r²SCAN+rVV10 run on Nb(100)/1L-SnS contact (remark: the sheet didn't stay whole) finished: unrelaxed work of separation = 4.472 J/m², spacing = 1.784 Å, work function of the contact = 3.652 eV, change of vacuum level on adding the sheet = 0.896 eV
r²SCAN+rVV10 run on Bi(01-12)/1L-arsenene contact finished: unrelaxed work of separation = 0.338 J/m², spacing = 3.352 Å, work function of the contact = 4.145 eV, change of vacuum level on adding the sheet = 0.156 eV
r²SCAN+rVV10 run on Cd(0001)/1L-GaTe contact finished: unrelaxed work of separation = 0.349 J/m², spacing = 3.47 Å, work function of the contact = 3.935 eV, change of vacuum level on adding the sheet = -0.092 eV
r²SCAN+rVV10 run on Cu(110)/1L-α-In2Se3 (octahedral In down) contact finished: unrelaxed work of separation = 1.388 J/m², spacing = 2.183 Å, work function of the contact = 4.472 eV, change of vacuum level on adding the sheet = -0.551 eV